crystal; space group; system; method; remark; result
alpha-quartz SiO2; P3221; As on Si's site next to Zr on Si's site, charge +1, atom: Zr with 4 O at 1.92 to 2.02 Å, part of the defect; r2SCAN; -; ground-state Bader charge of Zr 2.64 e
gaseous Rh(NMe2)3; -; name: tris(dimethylamido)rhodium; r²SCAN-D4//ωB97X-D3(BJ); "not checked against measurements; a structure keeps a stray imaginary mode"; adiabatic IE 6.42 eV
polar Pca2₁ HfO2 containing Gd on 6.25% of cation sites together with compensating O-site vacancies on 1.56% of O sites; -; (001) film at +1% biaxial strain, one quasi-random Hf30Gd2O63 cell; PBEsol; not checked against measurements; "tr(ε^S)/3 (static, relative) 23.6; low-frequency dielectric constant along the growth direction at constant strain 24.1; ⟨ε_∞⟩ 5.08; static dielectric constant along the long a axis at fixed strain 20.8; ε_22(0), electronic plus ionic, at fixed strain 26.0; κ along the polar axis c (static, fixed strain) 24.1"
gas-phase dissociative electron capture by ZnCl(O2CH) producing the rearrangement ion [Zn(O2CH)]⁻ and a free Cl atom; -; -; r²SCAN-D4//ωB97X-D3(BJ); not checked against measurements; 0 K thermochemical limit for the reaction 2.51 eV
CH3NH(ads) → CH3(ads) + NH(ads) on mixed-terminated (Co/Si) CoSi2(110); -; -; optB88-vdW//rev-vdW-DF2; not checked against measurements; reaction energy for separately adsorbed reactants and products -0.31 eV
clean Mo(110); -; "Mo(CO)6 adsorbed on a full inhibitor layer of trimethylamine (bound by NMe3 → C3H8N* + ½ H2; 3.3 per nm²), less one molecule per cell,, 1.54 nm² cell, gas at 10 Pa"; transition-state theory on r²SCAN+rVV10; "not checked against measurements; with estimated vibrations"; log10 θ_eq of the intact molecule at 250 °C, neglecting reactions -8.9
gas-phase ligand exchange Ru(C2H5)Cp(CO)2 + AlCl3 → Ru(C2H5)Cl(CO)2 + AlCpCl2; -; -; ωB97X-D3(BJ); -; "ΔS_TS (298 K, 1 bar, singlet, step 1 of 2, vs. separated reactants) -186.0 J/(mol K); zero-point part of the activation enthalpy with respect to the separated reactants in step 1 of the 2-step singlet mechanism 0.0 kJ/mol"
amorphous Ga2O3 (a-Ga2O3); -; O atom (bonded to 3 Ga at 1.85 to 1.89 Å), defect-free, quenched sample 2; LAK on r²SCAN geometries; "such values missed their lab check; a learned potential made the glass"; ¹⁷O C_Q 4.95 MHz
amorphous oxide of In and Ga in the atomic ratio 1:1; -; "O atom (bonded to 1 In and 2 Ga; 3.28 Å from the defect) at an O vacancy holding one H (charge -1; as H on metal; the missing O was bonded to 1 In and 2 Ga; nearest metals In at 1.5 Å, Ga at 1.7 Å, Ga at 2.7 Å, Ga at 3.5 Å and In at 3.7 Å)"; r2SCAN; "such values missed their lab check; a learned potential made the glass; metals trap two of the electrons, and in HSE06 such forms are almost never as stable as charge +1"; "¹⁷O C_Q 5.15 MHz; EFG asymmetry parameter η 0.73"
hexagonal LuNi4B; P6/mmm, no. 191; r2SCAN structure; r2SCAN; -; average Fermi velocity 4.38 ×10⁵ m/s
gas-phase reaction Ga(tBu)3 → Ga(tBu)2 + tBu; -; -; r²SCAN-D4//PBE0-D3(BJ); not checked against measurements; bond-breaking enthalpy at 298 K 214.3 kJ/mol
SiHN(C(CH3)(NCH3))(CH3)* + H* formation from SiH2N(C(CH3)(NCH3))(CH3)* on a (0001)-oriented Co surface; -; -; rev-vdW-DF2; this method missed its lab check; transition-state energy relative to the adsorbed reactant 0.13 eV